KAuO2 (space group #47), temperature: 300 by Boltzmann equation in the hybrid HSE06 => mean lattice thermal conductivity at 300 K by the Boltzmann equation in HSE06 9.88 W/(m K), lattice thermal conductivity in its worst direction at 300 K by the Boltzmann equation in HSE06 1.54 W/(m K), ratio of the best direction's lattice thermal conductivity to the worst's at 300 K by the Boltzmann equation in HSE06 17.07, mean width of the phonons, as a share of their frequency, at 300 K by the Boltzmann equation in HSE06 3.35 %, share of the lattice thermal conductivity that is tunnelling between modes at 300 K by the Boltzmann equation in HSE06 1.98 %
NaCuO (space group #139), temperature: 300 by Boltzmann equation in the hybrid HSE06 => mean lattice thermal conductivity at 300 K by the Boltzmann equation in HSE06 4.54 W/(m K), lattice thermal conductivity in its worst direction at 300 K by the Boltzmann equation in HSE06 4.45 W/(m K), ratio of the best direction's lattice thermal conductivity to the worst's at 300 K by the Boltzmann equation in HSE06 1.03, mean width of the phonons, as a share of their frequency, at 300 K by the Boltzmann equation in HSE06 2.00 %, share of the lattice thermal conductivity that is tunnelling between modes at 300 K by the Boltzmann equation in HSE06 6.00 %